Calculated properties

According to PBEsol+DMFT, the PdAu<sub>2</sub> (11-20) surface [R-3m] (8.5 Å film) has a largest lasting magnetic moment of any d shell in the paramagnetic regime of 0.037 Bohr magnetons, a largest instantaneous d-shell magnetic moment of 0.618 Bohr magnetons and a m*/m<sub>band</sub> of 1.036.

According to DFT (r2SCAN), the L12 Pt<sub>3</sub>In (311) surface [Pm-3m] (4.8 Å film) has a work function φ of 4.85 eV.

According to MACE-MPA-0 (machine-learned potential), Rb<sub>4</sub>K<sub>2</sub>AsBi [P3m1] has a G<sub>Hill</sub> of 3.59 GPa, a Hill Young's modulus E<sub>H</sub> of 9.64 GPa, a highest Gamma-point phonon wavenumber of the calculated cell of 108.6 1/cm, a ΔH<sub>mix</sub> relative to K<sub>6</sub>AsBi (P-6m2) and Rb<sub>6</sub>AsBi (P-6m2) of 14.56 meV per atom, a Poisson's ratio ν<sub>H</sub> in the Hill approximation of 0.344 and a longitudinal acoustic velocity (polycrystalline average) of 2.190 km s⁻¹.

At the hybrid DFT (HSE06) level, the PdNiF<sub>6</sub> (10-10) surface [R-3] (5.7 Å film) shows a work function φ of 8.34 eV.

At the hybrid DFT (HSE06) level, a neutral O vacancy (site 2 of 2) in Mg2YBiO6 [R3] (40-atom cell, from the pure elements) (remark: doubtful: it includes the strain energy of another functional's geometry) shows an E<sub>f</sub> of 3.06 eV.

At the r2SCAN0 level, Pb substituting for Mg in Mg2C3 [Pnnm] (1 in 16) shows a calculated width of the largest electronic gap close to E<sub>F</sub> of 2.942 eV and a calculated HOMO-LUMO gap of 2.942 eV.

According to DFT-LDA, a neutral Ir monovacancy in IrRh<sub>6</sub>Zn [P4/mmm] (32-atom cell) has a density of electronic states g(E) within roughly 0.4 eV on either side of the Fermi level of 1.164 states/eV per atom.

According to DFT (PBEsol), LiMnSb [P4/nmm] has a largest on-site spin moment of 3.780 Bohr magnetons.